First-principles data

the aqueous cleavage of the Ge-Si bond of Ge(OH)2F-SiH3 (a cluster model of SiGe) by HF2⁻, 3 further explicit waters, etchant at 1 mol/L, associative path by r²SCAN-D4/SMD//B3LYP-D4 (remark: this method missed its lab check) => Gibbs free energy of association of the separated reactants into the reactant complex at 25 °C 9.6 kJ mol⁻¹, ΔG‡(TS1) vs. separated reactants (Ge–F formation + H transfer, 25 °C) 15.0 kJ mol⁻¹, free-energy difference at 25 °C (first intermediate, an adduct, minus separated reactants) -2.1 kJ mol⁻¹, Gibbs free energy of TS2 (Ge–F bond formation with H transfer) relative to the separated reactants at 25 °C 51.9 kJ mol⁻¹, ΔG(IM2) relative to isolated reactants (adduct, T = 25 °C) 19.5 kJ mol⁻¹, free energy of the third transition state (Ge-Si bond breaking) with respect to the isolated reactants at 25 °C 142.9 kJ mol⁻¹
the aqueous cleavage of the Si-Ge bond of SiH2(GeH3)-GeH3 (a cluster model of SiGe) by OH⁻, 3 further explicit waters, etchant at 1 mol/L, associative path by LC-ωPBE-D3(BJ)/SMD//B3LYP-D4 (remark: this method missed its lab check) => Gibbs free energy of association of the separated reactants into the reactant complex at 25 °C 30.1 kJ mol⁻¹, ΔG of TS1 for Si-O bond formation at 25 °C with respect to the separate reactants 58.8 kJ mol⁻¹, free-energy difference at 25 °C (first intermediate, an adduct, minus separated reactants) 39.5 kJ mol⁻¹, relative Gibbs energy ΔG of INT2 (bond cleaved, incoming group bound to the central atom, 25 °C, separated reactants as zero) 38.1 kJ mol⁻¹, relative Gibbs energy of the third transition state (hydrogen transfer, 25 °C, separated reactants = 0) 40.4 kJ mol⁻¹, relative free energy of the product complex (PC) at 25 °C, with the sum of the isolated reactants set to zero -50.9 kJ mol⁻¹